When the point defect Zr_Li in ferroelectric NbLiO3 (R3c) (1 of 8 replaced) is calculated with PBEsol (remark: doubtful), the net spin moment of the cell is 0.331 μB and the largest spin moment on one atom is 0.050 μB.

We ran HISS+SOC on the (010) surface of MgHg2SeTe2 (Cm) (9.0 Å film) and found that its electron affinity is 3.9 eV.

When the point defect Mn_W (next to 2 Mo, 4 Pt and 6 W) in tetragonal ordered W1.5Mo1.5Pt (P4mm) (1 of 12 replaced) is calculated with r2SCAN, the density of states within about 0.4 eV of the Fermi level is 0.769 states/eV per atom, the spin polarisation near the Fermi level is -3.31 %, the net spin moment of the cell is 2.664 μB and the largest spin moment on one atom is 3.408 μB.

We ran PBEsol on the tetragonal Au3V2 (110) surface (P4/nmm) (t_film = 7.0 Å) (remark: not the ground state; doubtful) and found that its surface energy is 1.5 J/m2.

We ran PBEsol on the neutral point defect Rh_Ge (5-fold site) in tetragonal ZnRh4La2Ge3 (P-4m2) (30-atom host supercell) and found that its density of states within about 0.4 eV of the Fermi level is 0.598 states/eV per atom.

When the neutral point defect Si_Co in orthorhombic Co4Hf3Si4 (Immm) (33-atom host supercell) is calculated with HISS, the density of states within about 0.4 eV of the Fermi level is 0.287 states/eV per atom.

We ran r2SCAN on the hexagonal Ga4MgSr (11-20) surface (P-6m2) (t_film = 11.0 Å) and found that its work function is 3.6 eV.

We ran HSE06 on a neutral Sn vacancy in FeCoSn4 (I422) (24-atom cell, from the pure elements) (remark: doubtful: it includes the strain energy of another functional's geometry) and found that its formation energy is 0.5 eV.